rutile (O2Ti), substitutional hydrogen impurity at the oxygen site (H_O), in the growth that favours it most, with chemical potentials relative to the elements of -0.71 eV for H and -3.71 eV for O by r2SCAN with HSE06 band edges + a polaron self-interaction correction (remark: not checked against measurements) -> formation energy E_f of the defect with charge 0 for a Fermi level at the top of the valence band 1.61 eV
tetragonal F2Mg, substitutional chlorine impurity at the fluorine site (Cl_F), in the growth that favours it most, with chemical potentials relative to the elements of -3.24 eV for Cl and -5.76 eV for F by r2SCAN with HSE06 band edges (remark: an unsure finite-size correction; not checked against measurements) -> formation energy E_f of the defect with charge +2 for a Fermi level at the top of the valence band -0.90 eV
CaF2 (space group Fm-3m), As on F's site, with the pure elements as reservoirs by hybrid DFT (HSE06) (remark: a lower state may be missing; an unsure finite-size correction; not checked against measurements) -> formation energy E_f of the defect with charge +6 for a Fermi level at the top of the valence band -7.52 eV
zinc-blende GaSb (space group F-43m), interstitial Cu, with the pure elements as reservoirs by hybrid DFT (HSE06) (remark: an unsure finite-size correction; a lower state may be missing; the guest may have taken a host atom's site; not checked against measurements) -> formation energy E_f of the defect with charge -1 for a Fermi level at the top of the valence band 2.25 eV
cubic perovskite O3SrTi, substitutional boron impurity at the strontium site (B_Sr), in the growth that favours it most, with chemical potentials relative to the elements of -0.66 eV for B and -3.26 eV for Sr by r2SCAN with HSE06 band edges (remark: not checked against measurements) -> formation energy E_f of the defect with charge +1 for a Fermi level at the top of the valence band -1.72 eV, E_form (EF at midgap) -0.05 eV
trigonal LiNbO3, substitutional tantalum impurity at the lithium site (Ta_Li), in the growth that favours it most, with chemical potentials relative to the elements of -2.05 eV for Ta and -2.02 eV for Li by r2SCAN with HSE06 band edges (remark: not checked against measurements) -> formation energy E_f of the defect with charge +4 for a Fermi level at the top of the valence band -14.60 eV, formation energy E_f of the defect with charge +2 for a Fermi level at the top of the valence band -6.09 eV, E_form (EF at midgap) -4.54 eV
α-N4Si3, interstitial aluminum (Al_i), with the pure elements as reservoirs by hybrid DFT (HSE06) (remark: a lower state may be missing; not checked against measurements) -> formation energy E_f of the defect with charge +3 for a Fermi level at the top of the valence band -3.31 eV, formation energy E_f of the defect with charge +2 for a Fermi level at the top of the valence band -1.44 eV, formation energy E_f of the defect with charge -2 for a Fermi level at the top of the valence band 12.96 eV, formation energy E_f of the defect with charge -3 for a Fermi level at the top of the valence band 17.82 eV
Al7BN8 (space group Cm, No. 8), substitutional vanadium impurity at the aluminum site, an ordered alloy, on the 4b site with 4 N neighbours at a mean 1.90 Å, in the growth that favours it most, with chemical potentials relative to the elements of -1.68 eV for V and -2.23 eV for Al by r2SCAN with HSE06 band edges (remark: the host itself is unstable; the chemical potentials are unsure; an unsure finite-size correction; not checked against measurements) -> formation energy E_f of the defect with charge -3 for a Fermi level at the top of the valence band 15.70 eV, formation energy E_f of the defect with charge -4 for a Fermi level at the top of the valence band 21.07 eV